Computed values

| crystal | symmetry | theory | volume [Å³ per atom] |
|---|---|---|---|
| InPd2Tb2 | No. 127 | r2SCAN | 22 |